DFT results

r2SCAN gives an O-vacancy–N complex near the interface of SiO2 on the basal polar faces of 4H-SiC (0.9 Å into the amorphous SiO2 from interface 1, the Si face, (0001), of 4H-SiC against SiO2) (remark: one site in one model; the same calculation in HSE06 missed its lab check) a 0/-1 trap level above the valence band edge of 4H-SiC of 0.70 eV.